Calculated properties

monoclinic Na3PuTi2Te6 [No. 12] / HSE06 / calculated E_gap 0.90 eV
CsBa2YCl8 [P2/m] / r2SCAN+rVV10 / calculated E_gap 4.56 eV
hexagonal ordered Cs2.5Li0.5As [No. 194] / HSE06 / calculated E_gap 0.70 eV
tetragonal S2O5F2 [No. 114] / HSE06 / calculated E_gap 8.07 eV